Computed values

Task: estimate the r2SCAN+rVV10 result for Li3CmTe3 [No. 148].
Answer: net magnetic moment 0.00 μB per formula unit

Q: What does DFT (r2SCAN) give for Cm5Tc2O12 [C2/m]?
A: The net magnetic moment is 0.00 μB per formula unit.

Task: estimate the DFT (r2SCAN) result for K3SrCm2O6 [No. 12].
Answer: net magnetic moment 0.00 μB per formula unit

Q: What does DFT (r2SCAN) give for CeCm3N4 [No. 65]?
A: The net magnetic moment is 0.00 μB per formula unit.

Task: estimate the DFT (r2SCAN) result for Fr3Cm(PO4)2 [No. 164].
Answer: net magnetic moment 0.00 μB per formula unit

Task: estimate the r2SCAN+rVV10 result for Cm3AsSe2 [Immm].
Answer: net magnetic moment 0.00 μB per formula unit

Q: What does DFT (r2SCAN) give for LaCm3(PO4)4 [No. 8]?
A: The net magnetic moment is 7 μB per formula unit and the magnetic polarization J is 0.26 T.

Q: What does r2SCAN+U give for FeCmO3 [No. 62]?
A: The net magnetic moment is 0.00 μB per formula unit.